Simulation summary

a single gas-phase pair of neutral Ca and Ru atoms (spin-polarized (unrestricted), lowest state found) was studied in scalar-relativistic r2SCAN, where its expectation value of the S² operator with the atoms 2 Å apart equals 2.03.
an isolated pair of neutral B and Se atoms (lowest electronic state found, spin-unrestricted) was studied in scalar-relativistic r2SCAN, where its expectation value of the S² operator with the atoms 0.1 Å apart equals 0.75, its expectation value of the S² operator with the atoms 0.125 Å apart equals 0.75, its expectation value of the S² operator with the atoms 0.15 Å apart equals 0.75, its expectation value of the S² operator with the atoms 0.2 Å apart equals 0.76, its expectation value of the S² operator with the atoms 0.25 Å apart equals 0.76 and its expectation value of the S² operator with the atoms 0.3 Å apart equals 0.76.
a single gas-phase pair of neutral B and Ag atoms (spin-polarized (unrestricted), lowest state found) was studied in scalar-relativistic r2SCAN, where its expectation value of the S² operator with the atoms 0.9 Å apart equals 0.00, its expectation value of the S² operator with the atoms 1 Å apart equals 0.00, its expectation value of the S² operator with the atoms 1.1 Å apart equals 0.00, its expectation value of the S² operator with the atoms 1.2 Å apart equals 0.00, its expectation value of the S² operator with the atoms 1.3 Å apart equals 0.00 and its expectation value of the S² operator with the atoms 1.4 Å apart equals 0.00.
a single gas-phase pair of neutral Cl and Br atoms (spin-polarized (unrestricted), lowest state found) was studied in scalar-relativistic r2SCAN, where its expectation value of the S² operator with the atoms 0.2 Å apart equals 2.00, its expectation value of the S² operator with the atoms 0.25 Å apart equals 2.00, its expectation value of the S² operator with the atoms 0.3 Å apart equals 2.00, its expectation value of the S² operator with the atoms 0.35 Å apart equals 2.00, its expectation value of the S² operator with the atoms 0.4 Å apart equals 2.01 and its expectation value of the S² operator with the atoms 0.45 Å apart equals 2.00.
a single gas-phase pair of neutral Al and Ir atoms (spin-polarized (unrestricted), lowest state found) was studied in scalar-relativistic r2SCAN, where its expectation value of the S² operator with the atoms 0.25 Å apart equals 0.00, its expectation value of the S² operator with the atoms 0.3 Å apart equals 2.01, its expectation value of the S² operator with the atoms 0.35 Å apart equals 2.01, its expectation value of the S² operator with the atoms 0.4 Å apart equals 0.00, its expectation value of the S² operator with the atoms 0.45 Å apart equals 0.00 and its expectation value of the S² operator with the atoms 0.5 Å apart equals 0.00.
a single gas-phase pair of neutral Mn and In atoms (spin-polarized (unrestricted), lowest state found) was studied in scalar-relativistic r2SCAN, where its expectation value of the S² operator with the atoms 0.3 Å apart equals 2.06, its expectation value of the S² operator with the atoms 0.35 Å apart equals 0.00, its expectation value of the S² operator with the atoms 0.4 Å apart equals 0.00, its expectation value of the S² operator with the atoms 0.45 Å apart equals 0.50, its expectation value of the S² operator with the atoms 0.5 Å apart equals 0.00 and its expectation value of the S² operator with the atoms 0.6 Å apart equals 0.00.
a single gas-phase pair of neutral Ru and Os atoms (spin-polarized (unrestricted), lowest state found) was studied in scalar-relativistic r2SCAN, where its expectation value of the S² operator with the atoms 0.4 Å apart equals 2.50, its expectation value of the S² operator with the atoms 0.45 Å apart equals 6.01, its expectation value of the S² operator with the atoms 0.5 Å apart equals 6.01, its expectation value of the S² operator with the atoms 0.6 Å apart equals 12, its expectation value of the S² operator with the atoms 0.7 Å apart equals 12 and its expectation value of the S² operator with the atoms 0.8 Å apart equals 6.32.
Within scalar-relativistic r2SCAN, a single gas-phase pair of neutral Li and Lu atoms (spin-polarized (unrestricted), lowest state found) is found to have an expectation value of the S² operator with the atoms 0.9 Å apart of 2.02, an expectation value of the S² operator with the atoms 1 Å apart of 2.02, an expectation value of the S² operator with the atoms 1.1 Å apart of 2.04, an expectation value of the S² operator with the atoms 1.2 Å apart of 2.05, an expectation value of the S² operator with the atoms 1.3 Å apart of 2.06 and an expectation value of the S² operator with the atoms 1.4 Å apart of 2.08.
Within scalar-relativistic r2SCAN, a single gas-phase pair of neutral Mg and Ru atoms (spin-polarized (unrestricted), lowest state found) is found to have an expectation value of the S² operator with the atoms 0.2 Å apart of 2.00, an expectation value of the S² operator with the atoms 0.25 Å apart of 2.00, an expectation value of the S² operator with the atoms 0.3 Å apart of 2.00, an expectation value of the S² operator with the atoms 0.35 Å apart of 0.00, an expectation value of the S² operator with the atoms 0.4 Å apart of 0.00 and an expectation value of the S² operator with the atoms 0.45 Å apart of 0.00.
a single gas-phase pair of neutral Na and Sb atoms (spin-polarized (unrestricted), lowest state found) was studied in scalar-relativistic r2SCAN, where its expectation value of the S² operator with the atoms 1.8 Å apart equals 2.01, its expectation value of the S² operator with the atoms 2 Å apart equals 2.01, its expectation value of the S² operator with the atoms 2.2 Å apart equals 2.01, its expectation value of the S² operator with the atoms 2.4 Å apart equals 2.01 and its expectation value of the S² operator with the atoms 2.6 Å apart equals 2.02.
Within scalar-relativistic r2SCAN, a single gas-phase pair of neutral B and Kr atoms (spin-polarized (unrestricted), lowest state found) is found to have an expectation value of the S² operator with the atoms 0.125 Å apart of 3.75, an expectation value of the S² operator with the atoms 0.15 Å apart of 3.75, an expectation value of the S² operator with the atoms 0.2 Å apart of 3.76, an expectation value of the S² operator with the atoms 0.25 Å apart of 3.76, an expectation value of the S² operator with the atoms 0.3 Å apart of 3.76 and an expectation value of the S² operator with the atoms 0.35 Å apart of 3.76.
Within scalar-relativistic r2SCAN, a single gas-phase pair of neutral B and S atoms (spin-polarized (unrestricted), lowest state found) is found to have an expectation value of the S² operator with the atoms 0.3 Å apart of 0.75, an expectation value of the S² operator with the atoms 0.35 Å apart of 0.75, an expectation value of the S² operator with the atoms 0.4 Å apart of 0.75, an expectation value of the S² operator with the atoms 0.45 Å apart of 0.75, an expectation value of the S² operator with the atoms 0.5 Å apart of 0.75 and an expectation value of the S² operator with the atoms 0.6 Å apart of 0.75.